Task: estimate the transition-state theory on rev-vdW-DF2//r2SCAN+rVV10 result for WF6 adsorbed on a full inhibitor layer of acetylacetone (enol) (bound by Hacac + NH2* → C5H7O2* + NH3; 3.4 per nm²), less one molecule per cell, on amorphous Si₃N₄ with 4.3×10¹⁴ cm⁻² NH₂ and 4.3×10¹⁴ cm⁻² NH (A = 1.16 nm², P = 10 Pa) (remark: not checked against measurements; one patch of a glass that a learned potential made; the slab has a lower form; with estimated vibrations).
Answer: log10 of the equilibrium fractional coverage by the intact molecule, ignoring reactions (400 °C) -9.7

Q: What does transition-state theory on ωB97M-V//r2SCAN+rVV10 give for (cyclopentadienyl)tris(dimethylamido)hafnium adsorbed on a full inhibitor layer of butyl(dimethylamino)dimethylsilane (bound by SiMe2(nBu)(NMe2) + H* → SiC6H15* + C2H7N; 2.1 per nm²), less one molecule per cell, on amorphous SiO2 with 4.1 OH per nm² (1.45 nm² cell, gas at 10 Pa) (remark: not checked against measurements; one patch of a glass that a learned potential made; the slab has a lower form; with estimated vibrations)?
A: The log10 of the equilibrium fractional coverage by the intact molecule, ignoring reactions (250 °C) is -5.7.